Simulation summary

Ca4SbBr5 [C2/m] by AMSET (r²SCAN's bands fitted to HSE06's, with spin-orbit coupling) → hole mobility at p = 10¹⁹ cm⁻³ and 300 K (AMSET) 14 cm2/V·s